Q: What does vdW-DF-cx give for La2Mo2C3 (space group C2/m) (remark: doubtful: it includes the strain energy of another functional's geometry)?
A: The formation energy is -0.27 eV/atom.

Task: estimate the MACE-MPA-0 (machine-learned potential) result for Pt5Ag3 (space group Cmmm).
Answer: formation energy 0.04 eV/atom